{"compound": "bare Cu(111) surface relative to amorphous SiO2 with 4.1 OH nm⁻²", "system": "initial uptake of dichlorobis(cyclopentadienyl)hafnium after the inhibitor acetic acid (100 Pa; a layer with a one-molecule gap in each cell wherever it stays), precursor gas at 10 Pa", "method": "transition-state theory on r²SCAN+rVV10 (no better than guessing on published processes)", "remark": "this method missed its lab check on sticking probabilities; first steps on ideal surfaces, not a film's selectivity; one patch of a glass that a learned potential made; the reference surface relaxed to a lower form; the slab has a lower form; this approach missed its lab check on selectivity; uptake on Cu(111) may be too low; uptake on SiO2 may be too high", "log10 of the uptake rate on Cu(111) over that on SiO2 (150 °C)": -4.3, "log10 of the uptake rate on Cu(111) over that on SiO2 (250 °C)": -3.3}